WMnSrO6 (P2_1/c) was studied in r²SCAN+U, where its net moment equals 0.00 μB per atom.
Within r²SCAN, La3Pd7Ge4 (C2/m) is found to have a net moment of 0.00 μB per atom.
Within r²SCAN+rVV10, Ni2GaAlS5 (P3m1) is found to have a net moment of 0.00 μB per atom.
Within r²SCAN+rVV10, TiNi3Te5 (Pm) is found to have a net moment of 0.00 μB per atom.